Computed values

Within PBE, Ga6PdMg (P4/mmm) is found to have a density of states within about 0.2 eV of the Fermi level of 0.308 states/eV per atom.
PbNaI3 (Pm-3m) was studied in BLYP, where its volume equals 55 Å³/atom.
GaSb (Pmmn) (in the AlSb lattice) was studied in PBE, where its mean distance to the nearest neighbour equals 2.870 Å and its mean distance from the Ga site to its 6 nearest neighbours equals 2.903 Å.
ordered Mg0.5Cd0.25Hg0.25Te (Cm) (+2% (010) biaxial strain) was studied in PBE, where its longest distance from Hg to its first shell of neighbours equals 2.915 Å and its strain normal to the (010) plane equals -1.623 %.